Calculated properties

Q: What does r2SCAN meta-GGA give for Ti2HfC3 [#71]?
A: The ΔE_f is -1.03 eV atom⁻¹.

Q: What does MACE-MPA-0 (machine-learned potential) give for Hf2CrN3 [#71]?
A: The ΔE_f is -1.33 eV atom⁻¹.

Q: What does SevenNet-l3i5 (machine-learned potential) give for SrSnP2O8 [#12]?
A: The ΔE_f is -2.36 eV atom⁻¹.

Q: What does rSCAN give for Zr2PtS4Se2 [#156] (remark: doubtful: it includes the strain energy of another functional's geometry)?
A: The ΔE_f is -1.31 eV atom⁻¹.